Compound	Space group	System	Method	Remark	Result
NbMoTe4	Amm2	+0.8% uniaxial strain along [100]	OFR2	-	electronic DOS in a window of about ±0.2 eV centered on the Fermi energy 0.575 states/eV per atom
Hf<sub>2</sub>PdNiSi<sub>4</sub>	#6	-	r2SCAN	-	lattice constant a 6.020 angstrom; b lattice parameter 3.033 angstrom; c-axis lattice parameter 6.807 angstrom; density 8.476 g/cm3; avg. NN distance r<sub>NN</sub> 2.486 angstrom; lattice angle β of the conventional cell 90.22 deg
HfZr<sub>2</sub>Pt<sub>4</sub>As<sub>4</sub>	#121	-	PET-OMAD-S (machine-learned potential)	-	formation enthalpy -0.76 eV per atom
FeSi<sub>5</sub>	#140	-3% biaxial strain in (001), no Poisson relaxation	MS-PBEl	-	electronic DOS in a window of about ±0.4 eV centered on the Fermi energy 0.448 states/eV per atom; strain energy per atom 28.92 meV/atom; avg. in-plane stress (+ = tension) -12.84 GPa
Al<sub>6</sub>C<sub>3</sub>N<sub>2</sub>	#166	-	r2SCAN	-	c<sub>44</sub> 103.6 GPa; Poisson's ratio (Hill) 0.230; longitudinal acoustic velocity (polycrystalline average) 10.46 km/s; polycrystalline transverse sound velocity 6.192 km/s; Debye temperature from elastic constants 912.6 K
CO2	Pbcn	-	HSE06+D3	-	calculated band-gap energy 8.33 eV
MnP-type molybdenum monoarsenide	-	-	PBEsol	-	reflectivity at 589 nm 44.71 %; refractive index n (λ = 589 nm) 3.521; refractive index n (λ = 193 nm) 2.062; k (193 nm) 2.745
beta-dialuminium titanium pentaoxide	#63	(001) plane strained biaxially by -2.4%	r2SCAN	-	reciprocal of the direction-averaged inverse hole effective mass 1.208 mₑ; strain energy per atom 16.09 meV/atom; avg. in-plane stress (+ = tension) -10.51 GPa
Ag<sub>4</sub>SnSiS<sub>6</sub>	#8	+3% shear, axes [100] and [010]	PET-MAD-S 1.6 (machine-learned potential)	-	strain energy per atom 0.696 meV/atom; shearing stress (τ) 0.344 GPa
ScPb2TaO6	I4/m	at 6 GPa	HSE06	-	calculated direct gap E<sub>g</sub>,dir 3.447 eV; relative enthalpy ΔH vs. the Fm-3m polymorph -18.23 meV/atom
Pb<sub>3</sub>SeTe<sub>2</sub>	#15	-	M06-SX	-	calculated band-gap energy 1.10 eV
BaMgO2	P4/mmm	-	PBEsol	-	VRH shear modulus G 49.19 GPa; modulus of elasticity (Hill average) 125.5 GPa; c<sub>11</sub> 150.3 GPa; c<sub>12</sub> 69.25 GPa; c<sub>13</sub> 56.07 GPa; c<sub>33</sub> 175.9 GPa
tripotassium hexafluoroaluminate	#87	-	HSE06	-	calculated band-gap energy 8.70 eV
L12-ordered CoPt<sub>3</sub>	-	-1.5% axial strain in the [110] direction	PBEsol	doubtful	electronic DOS in a window of about ±0.2 eV centered on the Fermi energy 1.358 states/eV per atom; ⟨v<sub>F</sub>⟩ 3.370 10⁵ m/s; electron spin polarization in an energy window around E<sub>F</sub> -39.83 %; strain energy per atom 3.365 meV/atom
SrCuSi	#194	-	vdW-DF3-opt1	-	formation enthalpy -0.39 eV per atom
Mg4SnSiO8	P3m1	-	HSE06	-	volume 11.3 Å³/atom
Cs<sub>2</sub>CuMnI<sub>5</sub>Cl	#42	uud state	HSEsol	-	calculated band-gap energy 0.94 eV
CsScS<sub>2</sub>	#194	at p = 0.5 GPa	HSE06	-	calculated direct gap E<sub>g</sub>,dir 3.612 eV
Zr<sub>4</sub>Ti<sub>2</sub>TaBi	#38	-	r2SCAN	-	volume 21.1 Å³/atom
PdCu<sub>4</sub>Mg<sub>3</sub>Zn	#42	-	LDA	-	electronic DOS in a window of about ±0.2 eV centered on the Fermi energy 0.306 states/eV per atom
Co<sub>3</sub>Cu<sub>2</sub>Ni	#12	-	EAM (force field)	-	bulk elastic modulus 160 GPa
Fe<sub>3</sub>CoMnNi	#99	+1.6% biaxial strain in (001), no Poisson relaxation	PBEsol	-	net spin moment 1.86 Bohr magnetons per atom
Bi<sub>2</sub>Si<sub>3</sub>Se<sub>9</sub>	#176	-	r2SCAN+D3(BJ)	-	calculated band-gap energy 1.67 eV
Al<sub>4</sub>BPAs<sub>4</sub>	#44	-	GFN1-xTB (tight binding)	-	volume 19.7 Å³/atom